Calculated properties

According to SevenNet-0 (machine-learned potential), monoclinic MgSe2 in C2/m, #12 has a volume of 24.5 Å³/atom.
According to vdW-DF3-opt1, orthorhombic Mg2CdZnTeSe3 in Pmm2, #25 has a volume of 27.3 Å³/atom.
According to DFT (r2SCAN), orthorhombic Hf3NbC4 in Pmmm, #47 has a volume of 12.1 Å³/atom.
According to hybrid DFT (HSE06), YScIn2N4 in P4/mmm (+1.2% biaxial strain in the (001) plane) has a volume of 13.0 Å³/atom.
At the hybrid DFT (HSE06) level, rhombohedral NaIrSe2 in R-3m, #166 shows a volume of 20.5 Å³/atom.
At the DFT (PBEsol) level, tetragonal Al3P2As in P-4m2, #115 (under 2 GPa pressure) shows a volume of 20.8 Å³/atom.
At the mBEEF level, Y2Sc2Se3S in Pm shows a volume of 21.8 Å³/atom.
According to r2SCAN-L, monoclinic Zn3Al in C2/m, #12 has a volume of 15.0 Å³/atom.